At the r²SCAN level, C15 HfMo2 (100) (a half layer of Mo termination above Hf) shows a shift of the outer Mo atoms toward the vacuum, relative to the slab midplane of -0.20 Å.
At the PBE0 level, the (C_{O} + Ti_{Zr}) complex in monoclinic ZrO2 (remark: the host may rearrange around C_O–Ti_Zr(+6); C_O–Ti_Zr(+6) may not be converged) shows a (+6/+4) level relative to the valence band maximum of 2.68 eV.
According to r²SCAN, a chemically disordered alloy of DyCo0.25Ru0.75Si (Pnma, no. 62) has an atomic volume of 17.4 Å3/atom.
At the r2SCAN with HSE06 band edges level, In_{i} in monoclinic calcium indium fluoride (CaIn2F8) (C2/m, no. 12) (remark: further charges may be stable) shows a PL FWHM (300 K, hole capture, initial charge +1) of 0.76 eV.